Calculated properties

r²SCAN + spin-orbit coupling run on rhombohedral Cd1 In4 P4 S1 in R3m finished: spin-splitting energy ΔE (VB) = 0.00 meV, spin-splitting energy ΔE (CB) = 0.00 meV
r2SCAN run on monoclinic ordered Au₂Ga₀.₅Al₀.₅ in P2₁/c finished: ρλ along the worst axis = 13.4 ×10⁻¹⁶ Ω m²
HSE06 run on monoclinic Cm₅Nb₂O₁₂ in C2/m finished: calculated electronic band gap = 1.59 eV
r²SCAN+U+rVV10 run on MgMnCl4 in R-3m finished: closest Mg–Cl contact distance = 2.51 Å, closest Mn–Cl contact distance = 2.54 Å